DFT results

According to r²SCAN, GdAuO₃ (space group Pbcm) has a density ρ of 9.70 g/cc, a formation energy with respect to competing phases of -24 meV atom⁻¹ and a cohesive energy (E_coh) of 5.23 eV atom⁻¹. According to PBEsol, ordered SnSb₀.₅As₀.₅ (space group R3̄m) has a density ρ of 7.01 g/cc, a formation energy with respect to competing phases of 22 meV atom⁻¹ and a N(E_F) of 0.39 per eV per atom.